First-principles data

gaseous Cr(C6H6)(CO)2, name: (benzene)dicarbonylchromium by ωB97X-D3(BJ) (remark: a ground state's spin is unsure) → shortest Cr-C distance (center to ligand) 1.898 Å, longest Cr-C distance (center to ligand) 2.215 Å, C-Cr-C angle 98 degrees, C-Cr-C6H6 angle 131 degrees